When one impact of a neutral 25 eV Ne atom on initially clean buckled-dimer Si(100)-p(2×2) with 13.5 F atoms added per nm² (impinging normally, impact parameters 0.72 Å (F, 1.0 Å above the top) and 1.81 Å (Si, 0.2 Å below the top), slab 0 K) is calculated with RPBE on r2SCAN geometries (remark: not checked against measurements; one trajectory, not a mean; too near zero to tell its sign), the net impact-induced energy change after slab relaxation, counting departed species at rest and taking the unimpacted slab plus free projectile as zero is -0.22 eV.